First-principles data

According to PBEsol, Mn4PAs3 (space group Pm, #6) has a magnetic moment of 0.76 μB per atom.

At the r2SCAN level, the MnAuAg (110) surface (space group I4mm, #107) (9.4 Å film) shows a magnetic moment of 1.49 μB per atom.

At the HSE06 level, LaCu2F6 (space group C2/m) shows a magnetic moment of 0.11 μB per atom.

At the HSE06 level, β-Mn2V2O7 (space group C2/m) shows a magnetic moment of 0.91 μB per atom.

At the HSE06 level, the RbCo2Se2 (101) surface (space group I4/mmm, #139) (7.4 Å film) shows a magnetic moment of 1.00 μB per atom.

At the PBEsol level, the Cs2Ni3S4 (110) surface (space group Fmmm, #69) (5.0 Å film) shows a magnetic moment of 0.22 μB per atom.

According to HSE06, the CoPtPdNi (100) surface (space group I-4m2, #119) (3.8 Å film) has a magnetic moment of 0.96 μB per atom.

According to HSE06, CdNiF4 (space group Cmmm, #65) has a magnetic moment of 0.33 μB per atom.

According to HSEsol, the TiNiSi-type MnCoGe (010) surface (3.7 Å film) has a magnetic moment of 1.97 μB per atom.

According to HSE06, Cu4Ni2SiGeO10 (space group Cm, #8) has a magnetic moment of 0.44 μB per atom.

At the HISS level, the (100) surface of MnBiS2Br (space group C2/m) (18.7 Å film) (remark: not the ground state) shows a magnetic moment of 1.00 μB per atom.

According to r2SCAN, the (110) surface of FeRhAl2 (space group P4/mmm) (4.1 Å film) has a magnetic moment of 0.60 μB per atom.

According to PBEsol, MnFe2Ni3 (space group P4/nmm, #129) has a magnetic moment of 1.39 μB per atom.

At the PBEsol level, Sc2CoGa (space group Fm-3m) (remark: not the ground state) shows a magnetic moment of 0.05 μB per atom.

According to r2SCAN+rVV10, the FeZn2 (001) surface (space group Cmcm, #63) (6.3 Å film) has a magnetic moment of 0.88 μB per atom.

According to HSE06, TaCrMo4C4 (space group P2/m) has a magnetic moment of 0.22 μB per atom.